## LaSbTe in Pnma, #62
r²SCAN results
remark: the crystal is unstable
energy required to release solid Te: 1.31 eV atom⁻¹